the gas-phase reaction Hf(NMe2)3(StBu) → Hf(NMe2)3(SH) + Me2C=CH2 by CCSD(T)//PBE0-D3(BJ) (remark: not checked against measurements) → single-step barrier height in enthalpy at 298 K 230.3 kJ mol⁻¹
gas-phase reaction AlMeCl2 + H2O → AlCl2(OH) + CH4 by ωB97M(2)//PBE0-D3(BJ) (remark: not checked against measurements; the reactants first form a complex; the barrier from the reactants' complex may be much higher) → one-step barrier height in enthalpy at 298 K with respect to the free reactants -5.0 kJ mol⁻¹
gas-phase abstraction Ir(EtCp)(cod) + CH3 → Ir(cyclo[C(CH2CH2)CHCHCHCH])(cod) + CH4, cod: 1,5-cyclooctadiene by r²SCAN-D4//ωB97X-D3(BJ) (remark: the same calculation in ωB97M-V missed its lab check on activation energies) → activation enthalpy at 298 K relative to the separated reactants on the doublet surface 40.2 kJ mol⁻¹
gas-phase reaction Ti(OMe)4 + H2S → Ti(OMe)3(SH) + MeOH by CCSD(T)//PBE0-D3(BJ) (remark: not checked against measurements; the saddle lies below the separated products; the barrier from the reactants' complex may be much higher) → one-step barrier height in enthalpy at 298 K with respect to the free reactants 25.9 kJ mol⁻¹
gas-phase silylation Ni(acac)2 + SiH4 → Ni(SiH3)(acac) + Hacac, Hacac: acetylacetone (enol), acac: acetylacetonate by PBE0-D3(BJ)//ωB97X-D3(BJ) (ωB97X-V for some structures) (remark: not checked against measurements; the saddle lies below the separated products; a ground state's spin is unsure) → activation enthalpy at 298 K relative to the separated reactants on the triplet surface 124.5 kJ mol⁻¹
gas-phase reaction Hhfac → CF3CCC(CF3)O + H2O, Hhfac: hexafluoroacetylacetone (enol), hfac: hexafluoroacetylacetonate by RPBE//PBE0-D3(BJ) (remark: the same calculation in ωB97M-V missed its lab check on main-group barriers) → activation enthalpy of an individual reaction step at 298 K 331.2 kJ mol⁻¹
gas-phase reaction La(iPr-fmd)3 + H2O → La(OH)(iPr-fmd)2 + HiPr-fmd, iPr-fmd: N,N'-diisopropylformamidinato by ωB97M(2)//PBE0-D3(BJ) (remark: not checked against measurements; the saddle lies below the separated products; the reactants first form a complex; the barrier from the reactants' complex may be much higher) → one-step barrier height in enthalpy at 298 K with respect to the free reactants -56.2 kJ mol⁻¹
protonolysis channel of the gas-phase TiI4 + CH3CH(CH3)OH reaction leading to Ti(CH3CH(CH3)O)I3 + HI by r²SCAN-D4//ωB97X-D3(BJ) (remark: the same calculation in ωB97M-V missed its lab check on activation energies) → enthalpic barrier at 298 K from infinitely separated reactants along the singlet reaction path 4.3 kJ mol⁻¹
gas-phase reaction CH2ICHO → CH2CO + HI by rev-vdW-DF2//ωB97M-V (remark: the same calculation in ωB97M-V missed its lab check on main-group barriers) → activation enthalpy of an individual reaction step at 298 K 158.0 kJ mol⁻¹
silyl-transfer reaction TaCl5 + SiH4 → Ta(SiH3)Cl4 + HCl in the gas phase by ωB97M-V//ωB97X-D3(BJ) (remark: not checked against measurements) → enthalpic barrier at 298 K from infinitely separated reactants along the singlet reaction path 146.1 kJ mol⁻¹
gas-phase oxygen transfer MoCp2 + N2O → MoOCp2 + N2 by PW6B95-D3(BJ)//ωB97X-D3(BJ) (remark: the same calculation in ωB97M-V missed its lab check on activation energies) → activation enthalpy at 298 K relative to the separated reactants on the triplet surface 8.9 kJ mol⁻¹
gas-phase reaction Mg(OEt)2 → Mg(OH)(OEt) + C2H4 by ωB97M-V//PBE0-D3(BJ) (remark: not checked against measurements) → single-step barrier height in enthalpy at 298 K 257.5 kJ mol⁻¹, Gibbs free energy of activation at 298 K and 1 bar (one step) 257 kJ mol⁻¹, Gibbs free energy of activation at 500 K and 1 bar (one step) 256 kJ mol⁻¹, Gibbs free energy of activation at 700 K and 1 bar (one step) 254 kJ mol⁻¹
gas-phase silylation Ru(dmpd)2 + SiH4 → Ru(SiH3)(dmpd) + Hdmpd, Hdmpd: 2,4-dimethyl-1,3-pentadiene, dmpd: 2,4-dimethylpentadienyl by ωB97M-V//ωB97X-D3(BJ) (remark: not checked against measurements; the saddle lies below the separated products; part of the path wasn't followed, so the barrier may be higher) → enthalpic barrier at 298 K from infinitely separated reactants along the singlet reaction path 57.2 kJ mol⁻¹
gas-phase reaction Al(EtCp)I2 → AlHI2 + cyclo[C(CHCH3)CHCHCHCH] by PBE0-D3(BJ) (remark: the same calculation in ωB97M-V missed its lab check on main-group barriers; the saddle lies below the separated products; a bond opens before this saddle, over an unknown barrier) → activation enthalpy of an individual reaction step at 298 K 182.0 kJ mol⁻¹, entropy change on activation at 298 K and 1 bar, one step -4 J/(mol K)
gas-phase reaction GeMe3(NHiPr) → GeHMe3 + HN=CMe2 by CCSD(T)//PBE0-D3(BJ) (remark: not checked against measurements) → single-step barrier height in enthalpy at 298 K 297.6 kJ mol⁻¹
the gas-phase reaction cyclo[C(CH3)CH2CH2CH2CH] → cyclo[C(CH3)CHCH2CHCH] + H2 by ωB97M(2)//PBE0-D3(BJ) (remark: the same calculation in ωB97M-V missed its lab check on main-group barriers) → activation enthalpy of an individual reaction step at 298 K 249.1 kJ mol⁻¹
gas-phase reaction InMe2(NHiPr) → InMe2(NH2) + propene by r²SCAN-D4//PBE0-D3(BJ) (remark: not checked against measurements) → single-step barrier height in enthalpy at 298 K 251.7 kJ mol⁻¹
gas-phase reaction CH3N(CH3)CH2CH2NCH2 → HN(CH3)2 + CH2CHNCH2 by optB88-vdW//PBE0-D3(BJ) (remark: the same calculation in ωB97M-V missed its lab check on main-group barriers) → activation enthalpy of an individual reaction step at 298 K 197.6 kJ mol⁻¹
gas-phase reaction AsH2(iBu) → AsH3 + Me2C=CH2 by ωB97M(2)//PBE0-D3(BJ) (remark: not checked against measurements) → single-step barrier height in enthalpy at 298 K 269.0 kJ mol⁻¹
gas-phase reaction Al(C2H5)2(dmap) → Al(CH3N(CH2)CH2CH(CH3)O)(C2H5) + C2H6, dmap: 1-dimethylamino-2-propoxide by r²SCAN+rVV10//PBE0-D3(BJ) (remark: the same calculation in ωB97M-V missed its lab check on main-group barriers) → activation enthalpy of an individual reaction step at 298 K 205.6 kJ mol⁻¹
gas-phase silylation Ni(CH2CHCH2)Cp + SiH4 → Ni(CH2CHCH2)(SiH3) + CpH by PBE0-D3(BJ)//ωB97X-D3(BJ) (remark: not checked against measurements; the saddle lies below the separated products; part of the path wasn't followed, so the barrier may be higher) → enthalpic barrier at 298 K from infinitely separated reactants along the singlet reaction path 90.8 kJ mol⁻¹
gas-phase reaction RuCp2 + H2O → RuCp(OH) + CpH by r²SCAN-D4//PBE0-D3(BJ) (remark: not checked against measurements; the saddle lies below the separated products; the barrier from the reactants' complex may be much higher) → one-step barrier height in enthalpy at 298 K with respect to the free reactants 178.3 kJ mol⁻¹
gas-phase reaction (CH3)2NNH2 → CH3NCH2 + NH3 by r²SCAN+rVV10//PBE0-D3(BJ) (remark: the same calculation in ωB97M-V missed its lab check on main-group barriers) → activation enthalpy of an individual reaction step at 298 K 283.6 kJ mol⁻¹
gas-phase reaction NiCl2 + SiH4 → NiHCl + SiH3Cl by CCSD(T)//PBE0-D3(BJ) (remark: not checked against measurements; the saddle lies below the separated products; the program warned about an electronic state; oxidative addition wasn't searched) → one-step barrier height in enthalpy at 298 K with respect to the free reactants 49.5 kJ mol⁻¹
gas-phase reaction La(dmap)3 + H2O → La(OH)(dmap)2 + Hdmap, dmap: 1-dimethylamino-2-propoxo by ωB97M(2)//PBE0-D3(BJ) (remark: not checked against measurements; the saddle lies below the separated products; the reactants first form a complex; the barrier from the reactants' complex may be much higher) → one-step barrier height in enthalpy at 298 K with respect to the free reactants -59.0 kJ mol⁻¹
the gas-phase reaction SnEt4 + H2O → SnEt3(OH) + C2H6 by CCSD(T)//PBE0-D3(BJ) (remark: not checked against measurements; the barrier from the reactants' complex may be much higher) → one-step barrier height in enthalpy at 298 K with respect to the free reactants 145.0 kJ mol⁻¹
homogeneous gas-phase protolytic reaction between NbF5 and N2H4 producing Nb(NH2NH)F4 and HF by ωB97M-V//ωB97X-D3(BJ) (remark: this method missed its lab check on activation energies; the saddle lies below the separated products) → enthalpic barrier at 298 K from infinitely separated reactants along the singlet reaction path 11.4 kJ mol⁻¹
the gas-phase reaction Be(OiPr)2 → Be(OH)(OiPr) + propene by CCSD(T)//PBE0-D3(BJ) (remark: not checked against measurements) → single-step barrier height in enthalpy at 298 K 269.1 kJ mol⁻¹
gas-phase reaction Te(NEt2)2 → Te(NHEt)(NEt2) + C2H4 by ωB97M(2)//PBE0-D3(BJ) (remark: not checked against measurements) → single-step barrier height in enthalpy at 298 K 263.4 kJ mol⁻¹
gas-phase reaction Ti(OMe)3(OEt) → Ti(OH)(OMe)3 + C2H4 by ωB97M-V//PBE0-D3(BJ) (remark: not checked against measurements) → single-step barrier height in enthalpy at 298 K 265.5 kJ mol⁻¹, Gibbs free energy of activation at 298 K and 1 bar (one step) 263 kJ mol⁻¹, Gibbs free energy of activation at 500 K and 1 bar (one step) 261 kJ mol⁻¹, Gibbs free energy of activation at 700 K and 1 bar (one step) 259 kJ mol⁻¹
gas-phase reaction Se(OMe)2 → SeH(OMe) + HCHO by ωB97M-V//PBE0-D3(BJ) (remark: not checked against measurements) → single-step barrier height in enthalpy at 298 K 203.8 kJ mol⁻¹, Gibbs free energy of activation at 298 K and 1 bar (one step) 206 kJ mol⁻¹, Gibbs free energy of activation at 500 K and 1 bar (one step) 207 kJ mol⁻¹, Gibbs free energy of activation at 700 K and 1 bar (one step) 207 kJ mol⁻¹
gas-phase reaction RhCl(PF3)2 + H2 → RhH(PF3)2 + HCl by r²SCAN-D4//ωB97M-V (remark: not checked against measurements; the saddle lies below the separated products; oxidative addition wasn't searched) → one-step barrier height in enthalpy at 298 K with respect to the free reactants 19.2 kJ mol⁻¹